DFT results

| Crystal | Symmetry | System | Method | Theoretical bandgap energy [eV] |
|---|---|---|---|---|
| WNi4Al3 | I4/mmm, no. 139 | +1% strain applied along the [001] axis | hybrid DFT (HSE06) | 0.00 |